r²SCAN+D3(BJ) predicts that P(S) (next to 1 Mo and 2 W) in WMoS2Se2 (space group Cm, no. 8) (1 in 12) has an a-axis lattice constant of 12.58 Å, a unit cell dimension b of 3.247 Å, a unit-cell parameter c of 5.624 Å, a mean dopant–neighbour distance over the 3 closest atoms of 2.419 Å and a relative change in mean atomic volume of -0.916 %.

PBEsol gives V(N)[0] (next to 3 Ga and 3 Sc) in Sc2InGaN4 (space group R-3m, no. 166) (32-atom cell, from the pure elements) a defect formation energy of 3.2 eV.

LDA gives Sb(Te) in Cd2SeTe (space group P-4m2, no. 115) (25% Sb) an a-axis lattice constant of 4.318 Å, a mean dopant–neighbour distance over the 4 closest atoms of 2.719 Å and a relative change in mean atomic volume of -0.489 %.

LDA predicts that V(Mo)[0] in NbMoS2Se2 (space group P-6m2, no. 187) (24-atom cell, from the pure elements) (remark: doubtful: it includes the strain energy of another functional's geometry) has a defect formation energy of 5.1 eV.

r2SCAN gives the (100) ScNbB2 surface (space group Pmn21, no. 31) (6.3 Å film) a surface energy per unit area of 2.6 J/m².

PBEsol gives YAl3In2N6 (space group P3m1, no. 156) an a-axis lattice constant of 3.115 Å and a unit-cell parameter c of 15.30 Å.

r²SCAN+rVV10 gives a (010)-oriented surface of titanium monosilicide (TiSi) (space group Cmmm, no. 65) (6.2 Å film) (remark: doubtful: it includes the strain energy of another functional's geometry) a surface energy per unit area of 1.4 J/m².

r2SCAN gives SnGe3 (space group P3m1, no. 156) a mean atomic volume of 26 Å³/atom.

LAK gives Hf2ZrTiO8 (space group Pmmm, no. 47) an E_form of -3.7 eV per atom.

HSE06@PBE gives GaAl4As5 (space group Imm2, no. 44) a calculated bandgap energy of 2.1 eV.

PBEsol gives V(Ta)[0] (3-fold site) in ε-tantalum mononitride (space group P-62m, no. 189) (36-atom cell) a mean outward NN displacement Δr around the defect of 0.029 Å and a maximum displacement of a host atom from its unrelaxed position of 0.031 Å.

r2SCAN gives the (100) NiFe surface (space group C2/m, no. 12) (12.4 Å film) a calculated bandgap energy of 0.0 eV.

PBEsol gives the (110) B1 aluminum nitride surface (17.2 Å film) an electron affinity (EA) of 3.3 eV. Experiment gives AlN (phase not stated) an electron affinity of 1.9 eV (clean surface, approximate).

PBEsol gives C(N) in beta-NbNO (12.5% C) an a-axis lattice constant of 4.959 Å, a unit cell dimension b of 5.049 Å, a unit-cell parameter c of 5.157 Å, a mean dopant–neighbour distance over the 4 closest atoms of 2.134 Å and a relative change in mean atomic volume of 0.606 %.

HSE06@PBE gives the (110) cadmium germanium phosphide chalcopyrite surface (8.1 Å film) an electron affinity (EA) of 4.2 eV. When CdGeP2 (chalcopyrite, I-42d) is measured, the electron affinity is 3.98 eV.

PBEsol gives CaPbMo2O8 (space group I-4) a polycrystalline shear modulus in the Voigt-Reuss-Hill approximation of 30.69 GPa, a Young's modulus (Voigt–Reuss–Hill average) of 81.26 GPa, an elastic stiffness constant C11 of 125.9 GPa and an elastic stiffness constant C12 of 64.74 GPa.